First-principles data

Formula; System; Method; Remark; Result
vacuum-separated ZrO2 (110) slab containing 8 cation layers and constructed from the monoclinic structure (space group P21/c); 2 F in place of one O, substitution density 1 per 39 Å² on each surface; PBEsol on r2SCAN+rVV10 geometries; not checked against measurements; "specific surface energy (mean of both faces, relative to the crystal and free HF and H2O at 0 K) 0.31 J/m²; energy with respect to the bulk monoclinic (P21/c) phase and isolated HF and H2O molecules at 0 K 94.1 meV per cation; E_sub per substitution of 2 F for one O on the pristine slab, using HF and producing H2O (negative when energetically favoured) -2.549 eV; vacuum-level difference ΔE_vac between the two sides (absolute value) 0.00 eV"
vacuum-separated Hf0.5Zr0.5O2 (001) slab containing 4 cation layers and constructed from the monoclinic structure (space group P21/c); Hf and Zr on alternate atomic planes, top and bottom surfaces each with 2 × (2 F in place of one O) per 27 Å² cell; LDA on r2SCAN+rVV10 geometries; not checked against measurements; "specific surface energy (mean of both faces, relative to the crystal and free HF and H2O at 0 K) -1.03 J/m²; energy with respect to the bulk monoclinic (P21/c) phase and isolated HF and H2O molecules at 0 K -427.6 meV per cation; energy of the parent bulk crystal relative to the bulk monoclinic (P21/c) phase 0.3 meV per cation; E_sub per substitution of 2 F for one O on the pristine slab, using HF and producing H2O (negative when energetically favoured) -2.422 eV; vacuum-level difference ΔE_vac between the two sides (absolute value) 0.04 eV"
vacuum-separated HfO2 (011) slab containing 8 cation layers and constructed from the monoclinic structure (space group P21/c); HCl coverage of 3 per 37 Å² on each side; PBEsol on r2SCAN+rVV10 geometries; not checked against measurements; "specific surface energy (mean of both faces, relative to the crystal and free HCl at 0 K) -0.25 J/m²; energy measured from the monoclinic (P21/c) bulk and a reservoir of free HCl at 0 K -73.4 meV per cation; ΔE_ads per HCl vs. the bare slab (exothermic if negative) -1.463 eV"